With PBEsol (partly with r2SCAN force constants) + T-matrix and Boltzmann transport, we obtain for the silicon monovacancy (V_Si) in 4H-silicon carbide (polytype 4H, site Si_h, q = +2, N_def = 1E20 cm^-3, carrier scattering excluded, direction-averaged) (remark: the same calculation in r2SCAN missed its lab check on dopants that give free carriers; the defect's scattering is probably a little low; the change in the bonds probably reaches beyond the atoms calculated; from a small supercell, whose images affect the defect strongly; a lower structure may have been missed; this charge state may not be the stable one; sensitive to a small gap between the defect's levels) a loss of lattice thermal conductivity (LTC) at room temperature of 70 % and a defect contribution to the thermal resistivity at room temperature of 5.5 m K/kW.